First-principles data

NpCe3Tl3Se8 [R-3m, No. 166] by r2SCAN+rVV10 => local magnetic moment on Ce 0.99 μ_B, local magnetic moment on Np 3.11 μ_B
CdH2SeBr2 [Cmc2_1, No. 36] by r2SCAN+rVV10 => electron effective mass m* 0.35 m_0
GaYbGe [P6_3/mmc, No. 194] by r2SCAN => unscreened Drude ħω_p 2.49 eV, lowest principal unscreened plasma frequency 2.22 eV, position of the lowest plasmon resonance 14.01 eV, percentage of solar radiation absorbed by an opaque slab 49 %, T_vis of a 10 nm film 24 %, width of the hyperbolic region 0.00 eV
Ni9Hf2Ge [P4/mmm, No. 123] by r2SCAN => elastic shear modulus 97.4 GPa, elastic modulus 252 GPa, Poisson coefficient 0.29, ρ 11 g/cc, bulk modulus of elasticity 203 GPa, elastic anisotropy (universal index) 0.36
InMnLaS3 [Pnma, No. 62] by HSE06 => computed minimum direct band gap 2.15 eV
AlCu5Sc6 [Cmmm, No. 65] by r2SCAN => mean Bader charge on scandium atoms 1.47 e, mean Bader charge on copper atoms -1.53 e, mean Bader charge on aluminum atoms -1.20 e
cesium tetrachlorochromate(II) [I4/mmm, No. 139] by r2SCAN+U+rVV10 => reflectance at 450 nm 7 %, reflectance at 550 nm 5 %, reflectance at 633 nm 4 %, reflectance at 650 nm 4 %
C14H12BrClOS [P1, No. 1] by r2SCAN+rVV10 => effective mass m_n* for electrons 7° away from the c axis 7.4 m_0, electron effective mass m_e* at 21° to [1−10] 12 m_0